Simulation summary

Task: estimate the DFT-PBE result for a sheet of TaWS4.
Answer: electron work function 5.85 eV

Task: estimate the DFT-PBE result for a freestanding sheet of HfSeTe.
Answer: electron work function 4.75 eV

Q: What does DFT-PBEsol give for a sheet of CoOCl?
A: The electron work function is 5.68 eV.

Q: What does DFT-PBE give for a freestanding sheet of HfPtS2Te2 (uniaxial strain ε_xx = +1.5%, x ∥ shortest lattice vector)?
A: The electron work function is 4.59 eV.